r2SCAN gives SrZnSi (space group P6$_{3}$/mmc, hexagonal) a highest phonon energy ħω_max of 40 meV.

r2SCAN predicts that AlB2-type YB$_{2}$ has a highest phonon energy ħω_max of 85 meV.

PBEsol+SOC gives Zr$_{4}$InSnC$_{2}$ (space group P-6m2, hexagonal) a highest phonon energy ħω_max of 73 meV.

r2SCAN predicts that Y2NiRu3 (space group R-3m) has a highest phonon energy ħω_max of 32 meV.

r2SCAN gives HfGeSe (space group P4/nmm, tetragonal) a highest phonon energy ħω_max of 30 meV.

PBEsol on HSE06 bands+SOC predicts that holes in HfO2 (space group Pca21) has a highest phonon energy ħω_max of 96 meV.

r2SCAN gives HoAu$_{3}$Al$_{7}$ (space group R-3c, rhombohedral) a highest phonon energy ħω_max of 46 meV.

r2SCAN gives Y$_{3}$Co$_{3}$Si$_{7}$ (space group Amm2, orthorhombic) a highest phonon energy ħω_max of 54 meV.